Calculated properties

Within r2SCAN meta-GGA, ScPt3B (space group Pm-3m) is found to have a volume per atom of 15.2 Å³ per atom. TaNbVSi6 (space group #3) was studied in SevenNet-l3i5 (machine-learned potential), where its frequency of the lowest Γ-point optical mode (negative values denote imaginary frequencies) equals 105.3 1/cm. Cr3Ag4CdO8 (space group R-3m) was studied in PBE+U, where its volume per atom equals 12.2 Å³ per atom. Within PET-OMat-S (machine-learned potential), LiPt4Au2Cd (space group #47) is found to have a volume per atom of 16.3 Å³ per atom.